hybrid DFT (HSE06) predicts that olivine-type sodium lutetium germanate has a calculated band gap E_g of 5.51 eV.
DFT (r2SCAN) gives Pd₄Ge (P1̄) a ρ × λ (worst axis) of 12.3 ×10⁻¹⁶ Ω m².
r2SCAN+rVV10 shifted to the HSE06 gap gives Ra₂HOAt (C2/m) a photon energy at which the direct absorption coefficient reaches 1 μm⁻¹ of 3.91 eV, a calculated energy difference ΔE (absorption onset minus band gap) of 0.29 eV, a photon energy at which the direct absorption coefficient reaches 10 μm⁻¹ of 4.16 eV, a linear absorption coefficient (direct transitions, 589 nm) of 0.00 per μm and a η_max of an ideal 0.5 μm thick solar cell (direct transitions only) of 0.2 %.
r2SCAN+U+rVV10 gives C₂H₉CoNO₇P₂ (P1̄) a per-atom electron population of the occupied C(2p) states of 3.1, a barycentre of the filled part of the C 2p band referenced to the valence band edge E_v of -4.89 eV, a per-atom electron population of the occupied P(3p) states of 1.3, a barycentre of the filled part of the P 3p band referenced to the valence band edge E_v of -5.73 eV, a per-atom electron population of the occupied O(2p) states of 5.0 and a barycentre of the filled part of the O 2p band referenced to the valence band edge E_v of -3.68 eV.
r2SCAN+rVV10 gives BaSrPd (C2/m) a L* value of 72, an a* value of 1, a CIELAB b* (+ yellow, − blue) of 5 and a CIELAB chroma C* of 5.
r2SCAN+U predicts that Ba₂Nd₂Cu₂Ti₂O₁₁ (P4/mmm) has a main component V_zz of the EFG tensor at Ba of 4.64 ×10²¹ V/m², a (V_xx − V_yy)/V_zz at the Ba site of 0.00, a magnitude of C_Q(Ba) of 26.5 MHz, a Ba NQR frequency ν_NQR (highest line) of 13.2 MHz, a main component V_zz of the EFG tensor at Cu of -10.9 ×10²¹ V/m² and a (V_xx − V_yy)/V_zz at the Cu site of 0.00.
r2SCAN shifted to the HSE06 gap gives TlPm(SeO₃)₂ (C2/c) a n(589 nm) at 22° from c of 1.91, a n(589 nm) at 41° from the a axis of 2.00 and a refractive index along the b axis at 589 nm of 2.04.
DFT (r2SCAN) predicts that Ti₅MnRh₆ (P2/m) has a largest sphere-integrated spin magnetic moment of 4.01 Bohr magnetons.
r2SCAN+SOC gives C20H36N4O10 (P-1) a valence-band spin splitting of 0.00 meV, a coefficient α of the SOC-induced valence-band spin splitting of 0.00 eV Å, a spin-orbit-induced spin splitting in the conduction band of 0.00 meV and a SOC-induced spin-splitting parameter α (conduction band) of 0.00 eV Å.
r2SCAN+rVV10 predicts that ZnIn₂F₄ (P2₁/m) has a density ρ of 5.35 g/cm3.
r2SCAN+U+rVV10 gives Rb2LiCrBr6 (P-3m1) a formation energy of -1.58 eV atom⁻¹.
DFT (r2SCAN) gives Zr₃Mn₈In (P3m1) a largest sphere-integrated spin magnetic moment of 3.47 Bohr magnetons.
DFT (r2SCAN) predicts that Ca2Al2O5 (Ima2) has a m_e* along c of 0.48 m_e, an electron effective mass along b of 0.51 m_e and an electron effective mass along [100] of 0.52 m_e.
DFT (r2SCAN) predicts that ZrIr2Si2 (P4/nmm) has a reflectance at a wavelength of 450 nm of 49 %, a reflectance at a wavelength of 550 nm of 50 %, a reflectance at a wavelength of 633 nm of 43 % and a reflectance at a wavelength of 650 nm of 42 %.
DFT (r2SCAN) predicts that SmEr3S6 (P21/m) has a C11 of 134 GPa, a C12 of 38.9 GPa, a C13 of 59.6 GPa, a C22 of 141 GPa, a C23 of 52.8 GPa and a C33 of 146 GPa.
r2SCAN+rVV10 predicts that SnGeSe₂ (Pmn2₁) has a per-atom electron population of the occupied Sn(5s) states of 1.8, a barycentre of the filled part of the Sn 5s band referenced to the valence band edge E_v of -5.87 eV, a per-atom electron population of the occupied Sn(5p) states of 1.9, a per-atom electron population of the occupied Ge(4s) states of 1.8, a barycentre of the filled part of the Ge 4s band referenced to the valence band edge E_v of -7.30 eV and a per-atom electron population of the occupied Ge(4p) states of 2.0.
hybrid DFT (HSE06) predicts that Sr₄HgF₁₀ (I4/m) has a calculated E_g (direct) of 5.81 eV, a bandgap calculated with spin–orbit coupling (SOC) of 5.52 eV and a calculated E_g^dir (with SOC) of 5.61 eV.
r2SCAN+U gives TlNiAsO₄ (R3̄) a main component V_zz of the EFG tensor at As of -5.95 ×10²¹ V/m², a (V_xx − V_yy)/V_zz at the As site of 0.00, a magnitude of C_Q(As) of 44.8 MHz and an As NQR frequency ν_NQR (highest line) of 22.4 MHz.
r2SCAN+rVV10 gives carbonyl azide (Pnma) a ΔE(VB1–VB2) of 0.00 eV.
r2SCAN+rVV10 predicts that Rb₄Sr₂TiAs₄ (Cc) has a main component V_zz of the EFG tensor at Ti of -1.19 ×10²¹ V/m², a (V_xx − V_yy)/V_zz at the Ti site of 0.34, a magnitude of C_Q(Ti) of 7.10 MHz and a Ti NQR frequency ν_NQR (highest line) of 1.50 MHz.
DFT (r2SCAN) predicts that Pb(SeO₃)₂ (P2₁/c) has a main component V_zz of the EFG tensor at Pb of -6.29 ×10²¹ V/m², a (V_xx − V_yy)/V_zz at the Pb site of 0.51, a main component V_zz of the EFG tensor at Se of -35.1 ×10²¹ V/m² and a (V_xx − V_yy)/V_zz at the Se site of 0.08.
DFT (r2SCAN) gives VW₂Si₆ (C222) a ρ × λ (worst axis) of 55.0 ×10⁻¹⁶ Ω m².
DFT (r2SCAN) gives Pt₅InGa (P4/mmm) an absorption cross section per particle volume (C_abs/V) for a small sphere immersed in water, 400 to 700 nm of 14 μm²/μm³ and an absorption cross section per particle volume (C_abs/V) for a small sphere immersed in water, 700 to 1350 nm of 4.7 μm²/μm³.
r2SCAN+U+rVV10 gives Tl3CdMn2Cl9 (P-3m1) a nearest-neighbour Mn–Cl distance of 2.49 Å, a nearest-neighbour Cd–Cl distance of 2.58 Å and a nearest-neighbour Tl–Cl distance of 3.55 Å.